First-principles data

VAsO$_{4}$ (Pnma, orthorhombic) by r2SCAN+U → net spin moment 0.00 μB/atom
La2BiS (P63/mmc) by r2SCAN → net spin moment 0.00 μB/atom
V$_{5}$O$_{12}$ (P2$_{1}$/c, monoclinic) by r2SCAN+U (remark: the magnetic order is undecided) → net spin moment 0.06 μB/atom
IrBiYSe$_{5}$ (P$\bar{1}$, triclinic) by r2SCAN+rVV10 → net spin moment 0.00 μB/atom